compound  symmetry  method  remark  NAC-corrected ω$_{max}$ at Γ [cm^-1]
Eu1 Pd2 Si2  No. 139  vdW-DF2  the same as without the splitting, since it is a metal in vdW-DF2  312
Ta$_{4}$AlC$_{3}$ MAX phase  -  GGA-PBEsol  the same as without the splitting, since it is a metal in PBEsol  726